{"compound": "GdCuHg10Se4S8", "space_group": "P1", "method": "r²SCAN+rVV10", "remark": "the magnetic order is undecided", "magnetic moment per atom [μB per atom]": 0.29}
{"compound": "Sr4MnTi3O12", "space_group": "Im-3m", "method": "r²SCAN+U", "incompressibility [GPa]": 189}
{"compound": "CsVN2", "space_group": "Fd-3m", "method": "r²SCAN+rVV10", "mass per unit volume [g/cc]": 4.93, "E_hull (compound itself excluded from the hull) [meV per atom]": -195, "cohesion energy [eV/atom]": 4.84}
{"compound": "CrTi23O48", "space_group": "P1", "method": "r²SCAN+U", "remark": "the magnetic order is undecided", "magnetic moment per atom [μB per atom]": 0.03}